{"compound": "aqueous [NbO(NO3)(OH)2(H2O)2]", "system": "octahedral, singlet, ligand bound by 1 O; ligand, in any protonation state: nitrate", "method": "B3LYP-D4/C-PCM with 12 explicit outer waters", "average distance between Nb and the ligand's coordinating O [Å]": 2.382, "mean Nb–oxo bond distance [Å]": 1.746, "average niobium–hydroxide bond distance [Å]": 1.903, "Nb–water bond distance (avg.) [Å]": 2.215, "total number of HBs donated to the outer solvating waters": 5, "count of accepted hydrogen bonds from outer-sphere water": 3}